Calculations on the reaction O-H* + Hf(NMe2)4 → O-Hf(NMe2)3* + HNMe2 (Hf(NMe2)4 = tetrakis(dimethylamido)hafnium) at a full inhibitor layer of (dimethylamino)trimethylsilane (bound by SiMe3(NMe2) + H* → SiC3H9* + C2H7N; 3.1 per nm²), less one molecule per cell, on hydroxylated monoclinic HfO2(-111), with 2.3 terminal OH and 2.3 bridging OH per nm² (1.31 nm² cell) with optB88-vdW//r2SCAN+rVV10 (remark: not checked against measurements; a surface atom is drawn up, over an unknown barrier; the reference layer relaxed to a lower form) yield a reaction energy (from the separated reactants to the adsorbed products) of -0.22 eV.